| Formula | Space group | Case | measured | Functional | Theoretical smallest direct gap [eV] |
|---|---|---|---|---|---|
| α-SnS | Pnma | +2% biaxial strain in the (100) plane | unstrained SnS (orthorhombic, Pnma): smallest direct gap = 1.3 eV | DFT-HSE06 | 1.844 |
| wurtzite cadmium selenide | P63mc | (11-20) plane strained biaxially by +1.6%, remaining dimensions unchanged | unstrained CdSe (P63mc): band gap = 1.8 eV (0 K) | DFT-PBEsol | 0.421 |